Simulation summary

Formula, Space group, System, Functional, Remark, Result
GaNiY2Si5, "Amm2, orthorhombic", -, r2SCAN, -, shear modulus 59 GPa; elastic modulus 146 GPa
BaAg2SnS4, I222, -, derived from a search for surface states (r2SCAN), may differ on a face or cut of like energy, surface band gap as a percentage of the bulk gap at the semi-local level 100 %
(211) PtBiSe surface, "P213, cubic", -, RPBE, -, γ_surf 0.34 J m-2
Co9Si4B2, "I-42m, tetragonal", Cl interstitial, r2SCAN, -, V(host + one Cl atom) − V(host) 17.5 Å³; change in total magnetization of the cell upon insertion of one Cl atom 3.45 μB
(001) Ta3Te2 surface, "I4/mmm, tetragonal", -, LDA, -, γ_surf 0.15 J m-2
(0001) Cu2GdLiSb2 surface, "P-3m1, trigonal", -, RPBE, -, E_ad of H using RPBE 0.53 eV; E_ad of S using RPBE -0.41 eV; RPBE adsorption energy difference E_ads(H) − E_ads(S) 0.94 eV
La3Co4Si4, Immm, (114) surface, r2SCAN, -, work function 3.46 eV
BST50, "P4/mmm, tetragonal", -, r2SCANh, -, formation enthalpy -3.45 eV/atom
Os2Y5O12, "C2/m, monoclinic", -, r2SCAN, -, density 6.79 g/cm^3; signed distance to the hull of all other phases (positive above) 7 meV atom⁻¹; cohesive energy 6.71 eV/atom
MoPr2C2, "P42/mnm, tetragonal", -, r2SCAN, -, density 7.42 g/cm^3; signed distance to the hull of all other phases (positive above) -3 meV atom⁻¹; N(E_F) 0.46 per eV per atom
Sb3Se4, R-3m, (01-15) surface, r2SCAN+rVV10, -, ionization energy 4.96 eV
Rb2AgErCl6, Fm-3m, -, r2SCAN+rVV10, -, density 3.78 g/cm^3; signed distance to the hull of all other phases (positive above) 11 meV atom⁻¹